DFT results

GGA-PBE gives La2PN [P4/mmm] a lowest optical phonon at the zone centre (negative if imaginary) of -206.8 cm⁻¹.
PET-MAD-S 1.6 (machine-learned potential) predicts that Ga3 Ir4 Zr1 [Im3̄m] has a lowest optical phonon at the zone centre (negative if imaginary) of 70.54 cm⁻¹.
SevenNet-0 (machine-learned potential) predicts that As3 Ga2 In1 [Imm2] has a lowest optical phonon at the zone centre (negative if imaginary) of 64.13 cm⁻¹.
r²SCAN predicts that D019 YAl3 [P63/mmc] (-3.6% biaxial strain in the (0001) plane) has a lowest optical phonon at the zone centre (negative if imaginary) of 145.6 cm⁻¹.